Within r2SCAN, Ti₄Pd₅Al (space group Pmmm, #47) is found to have an E_f of -0.60 eV per atom.

Within r2SCAN+rVV10, FrLuCuS₃ (space group Cmcm, #63) is found to have an E_f of -1.47 eV per atom.

Within r2SCAN, Np₂Rh₃Pt₃ (space group Pmmm, #47) is found to have an E_f of -0.75 eV per atom.

Within r2SCAN, HfZrNi₄In₂ (space group P6̄m2, #187) is found to have an E_f of -0.42 eV per atom.

K₂URuO₆ (space group Fm3̄m, #225) was studied in r2SCAN, where its E_f equals -2.33 eV per atom.

Within r2SCAN, Fe₃CoNi₂ (space group Cmmm, #65) is found to have an E_f of -0.07 eV per atom.

Within r2SCAN, Ti₅Fe₄Ga (space group P4/mmm, #123) is found to have an E_f of -0.28 eV per atom.

Within r2SCAN, Ag2Mg3(AsO4)3 (space group C2/c) is found to have an E_f of -1.75 eV per atom.

Within r2SCAN+U, Mn₈O₁₃F₃ (space group Pm, #6) is found to have an E_f of -2.01 eV per atom.

Ca₃Ni₂Zn₃ (space group Pnma, #62) was studied in r2SCAN, where its E_f equals -0.24 eV per atom.

Sr₂CaTi₃O₉ (space group Pm, #6) was studied in r2SCAN, where its E_f equals -3.44 eV per atom.

Within r2SCAN, CuAg3 (space group C2/m) is found to have an E_f of 0.06 eV per atom.

Within r2SCAN+U, KCeCu₂Cl₈ (space group P1̄, #2) is found to have an E_f of -1.57 eV per atom.

Within r2SCAN, CuGaSn (space group R3̄m, #166) is found to have an E_f of 0.01 eV per atom.

YScAl₄ (space group F4̄3m, #216) was studied in r2SCAN, where its E_f equals -0.55 eV per atom.

Rb₄SrMn₃F₁₂ (space group Im3̄m, #229) was studied in r2SCAN+U, where its E_f equals -3.18 eV per atom.

KPbPaS4 (space group Imma) was studied in r2SCAN+rVV10, where its E_f equals -1.42 eV per atom.

Within r2SCAN+rVV10, Na₃BaCa₂BiSb₂ (space group Amm2, #38) is found to have an E_f of -0.95 eV per atom.

DyCo₅P₃ (space group Pnma, #62) was studied in r2SCAN, where its E_f equals -0.79 eV per atom.

Within r2SCAN, YAgAl₄Ge₂ (space group R3̄m, #166) is found to have an E_f of -0.32 eV per atom.

Within r2SCAN, TiNi₆Cu (space group P4/mmm, #123) is found to have an E_f of -0.19 eV per atom.

Within r2SCAN, BaTiS3 (space group Pnma) is found to have an E_f of -1.90 eV per atom.

ordered K₀.₆₂₅Na₀.₃₇₅I (space group R3̄m, #166) was studied in r2SCAN+rVV10, where its E_f equals -1.60 eV per atom.

Within r2SCAN, Ti₆RuAs₂ (space group P6̄2m, #189) is found to have an E_f of -0.72 eV per atom.